DFT results

With r2SCAN, we obtain for Sn₂GeSiO₈ (Imm2, #44) an enthalpy of formation of -2.05 eV/atom. Calculations on ordered Mg₀.₅Zn₀.₅O (R3̄m, #166) with MACE-MPA-0+D3(BJ) (machine-learned potential) yield an enthalpy of formation of -2.23 eV/atom. Calculations on Ga₃P₂Sb (P3m1, #156) with r2SCAN (remark: doubtful: it includes the strain energy of another functional's geometry) yield an enthalpy of formation of -0.34 eV/atom. With PW91, we obtain for HfWO₅ (I4mm, #107) an enthalpy of formation of -2.65 eV/atom. Experiment gives SiO2 (P41212) a formation enthalpy of -909 kJ/mol (α-cristobalite, 298 K). With RPBE, we obtain for low cristobalite (silica) (remark: doubtful: it includes the strain energy of another functional's geometry) an enthalpy of formation of -2.66 eV/atom. Calculations on Cu₂InScO₄ (P3̄m1, #164) with SevenNet-0 (machine-learned potential) yield an enthalpy of formation of -1.79 eV/atom. With PBE, we obtain for YAlN2 (P3m1) an enthalpy of formation of -1.21 eV/atom. With MACE-MPA-0 (machine-learned potential), we obtain for a sheet of Sn3GeSe4 an enthalpy of formation of -0.19 eV/atom.